Simulation summary

[r²SCAN] Pd3 Pt1 Se4 (space group P4_2/m, no. 84): calculated band gap = 0.0 eV
[r²SCAN] H2 Na1 Pd1 (space group P4/mmm, no. 123): density = 5.06 g/cm³, energy above competing phases = -10 meV/atom, cohesive energy = 2.77 eV/atom, states at Fermi level = 0.13 per eV per atom